| Formula | Symmetry | System | Functional | Remark | Result |
|---|---|---|---|---|---|
| rocksaline MoMgN2 | - | +2% uniaxial deformation along [0001] | PET-OMat-S (machine-learned potential) | - | strain energy 5.368 meV atom⁻¹; tension-positive uniaxial stress 8.772 GPa |
| Au2Ca2AsP | No. 156 | [0001], [11-20] shear strain component = +3.6% | DFT-HSE06 | doubtful | strain energy 2.082 meV atom⁻¹; shear component of the stress tensor 0.878 GPa |
| TlSbF6 | No. 166 | [1-100], [11-20] shear strain component = +4.5% | DFT-PBEsol | - | strain energy 0.660 meV atom⁻¹; shear component of the stress tensor 0.285 GPa |
| MoV2O8 | No. 35 | (001) in-plane biaxial strain of +2% | DFT-PBEsol | - | strain energy 11.00 meV atom⁻¹; mean in-plane stress σ∥ (positive = tensile) 6.943 GPa |
| GaAlB2N4 | Pm | +3% biaxial strain in the (010) plane | DFT-PBEsol | - | strain energy 29.51 meV atom⁻¹; mean in-plane stress σ∥ (positive = tensile) 18.49 GPa |
| MnCo2Ge | Fm-3m | -1.5% biaxial strain in the (001) plane | PET-OMat-S (machine-learned potential) | - | strain energy 3.905 meV atom⁻¹; mean in-plane stress σ∥ (positive = tensile) -3.391 GPa |
| Al6P2AsSb3 | No. 156 | (11-20) in-plane biaxial strain of +3% | vdW-DF3-opt2 | - | strain energy 18.00 meV atom⁻¹; mean in-plane stress σ∥ (positive = tensile) 3.700 GPa |
| CrMo2S2Se4 | No. 156 | (0001) in-plane biaxial strain of -2% | r2SCAN+rVV10 | not the ground state; doubtful | strain energy 11.36 meV atom⁻¹; mean in-plane stress σ∥ (positive = tensile) -4.806 GPa |
| chalcopyrite AlAgS2 | - | -2% uniaxial deformation along [001] | vdW-DF-C09 | - | strain energy 0.624 meV atom⁻¹; tension-positive uniaxial stress -0.461 GPa |
| HgZnSn2Sb4 | I-4 | +1.5% shear strain between [110] and [001] | PET-OMat-S (machine-learned potential) | - | strain energy 0.529 meV atom⁻¹; shear component of the stress tensor 0.344 GPa |
| Ti2CSi MAX phase | - | (0001) in-plane biaxial strain of +1.5% | SCAN | - | strain energy 6.059 meV atom⁻¹; mean in-plane stress σ∥ (positive = tensile) 4.786 GPa |
| rock-salt ZrN | Fm-3m | +6.75% shear strain between [001] and [110] | DFT-r2SCAN | doubtful | strain energy 20.10 meV atom⁻¹ |
| FeSi2 | No. 123 | +2% uniaxial deformation along [001] | PET-OMat-S (machine-learned potential) | - | strain energy 6.493 meV atom⁻¹; tension-positive uniaxial stress 8.194 GPa |
| Ca4PCl5 | No. 12 | -1% uniaxial deformation along [100] | MACE-MPA-0 (machine-learned potential) | - | strain energy 0.515 meV atom⁻¹; tension-positive uniaxial stress -0.581 GPa |
| TiSe2 | No. 60 | (001) in-plane biaxial strain of -0.8% | PET-OMAD-S (machine-learned potential) | - | strain energy 1.044 meV atom⁻¹; mean in-plane stress σ∥ (positive = tensile) -1.033 GPa |
| Be4Te3Se | No. 38 | +3% biaxial strain in (010), no Poisson relaxation | AM05 | - | strain energy 15.46 meV atom⁻¹; mean in-plane stress σ∥ (positive = tensile) 3.593 GPa |